- wz-GaN with a cation-site Y concentration of 16.7%, (0001) film, +1% biaxial strain, one Ga40Y8N48 SQS: DFT-PBEsol (remark: not checked against measurements) unit-cell parameter a 3.320 Å, c-axis length 5.207 Å
- wurtzite Al0.75Sc0.25N with Mg on 4.17% of the cation sites and Hf on 4.17% of the cation sites, stress-free, one quasi-random Al32Sc12Hf2Mg2N48 cell: r²SCAN+rVV10 (remark: not checked against measurements) unit-cell parameter a 3.254 Å, c-axis length 5.005 Å